Crystal & Theory & Remark & Result \\
\hline
reaction MoCp2* → Mo(Cp)* + (Cp)* on Si-terminated tetragonal MoSi2(112) & rev-vdW-DF2 & this method missed its lab check; the saddle is mainly another motion than the bond's breaking & activation energy (E_a) relative to the adsorbed reactant state 0.35 eV \\
the gas-phase dissociative electron attachment e⁻ + SnEt3 → SnEt2⁻ + C2H5 & PBE0-D3(BJ)//ωB97X-D3(BJ) & not checked against measurements & 0 K thermochemical threshold energy 0.66 eV \\